When rhombohedral Co4GeSi3 [#146] (+0.5% (0001) biaxial strain) is calculated with DFT (r2SCAN), the energy relative to the unstrained cell is 0.688 meV/atom and the mean in-plane stress, positive in tension is 2.080 GPa.